Calculated properties

aqueous ligand substitution [WO(OH)3(H2O)2] + H⁺ + Cl⁻ → [WOCl(OH)2(H2O)2] + H2O
functional: ωB97M-V/SMD//B3LYP-D4 with 12 explicit outer waters
remark: not checked against measurements, and ωB97M-V/SMD's mean absolute error on binding constants is 1.8 log units
log10 of the equilibrium constant at 25 °C: 0.4
standard Gibbs energy of reaction at 25 °C: -2.3 kJ/mol

ligand-exchange equilibrium [MoO(O2)2(H2O)2] + H2O2 ⇌ [MoO(H2O2)(O2)2(H2O)] + H2O in water, ligand, in any protonation state: peroxide
functional: r2SCAN-D4/SMD//B3LYP-D4 with 12 explicit outer waters
remark: not checked against measurements, and ωB97M-V/SMD's mean absolute error on binding constants is 1.8 log units
log10 of the equilibrium constant at 25 °C: -2.5

the aqueous equilibrium [WO(O2)2(OH)(H2O)]⁻ + H2O2 ⇌ [WO(HO2)(O2)2(H2O)]⁻ + H2O, ligand, in any protonation state: peroxide
functional: ωB97M-V/SMD//B3LYP-D4 with no outer waters
remark: not checked against measurements, and ωB97M-V/SMD's mean absolute error on binding constants is 8.1 log units; a structure keeps a stray imaginary mode
log10 of the equilibrium constant at 25 °C: -1.2
standard Gibbs energy of reaction at 25 °C: 7.1 kJ/mol

[HfCl3(OH)3]2- + Cl- + H+ = [HfCl4(OH)2]2- + H2O (aqueous)
functional: PBE0-D3(BJ)/SMD//B3LYP-D4 with no outer waters and a literature proton hydration energy
remark: not checked against measurements, and ωB97M-V/SMD's mean absolute error on binding constants is 8.1 log units
log10 of the equilibrium constant at 25 °C: 11.4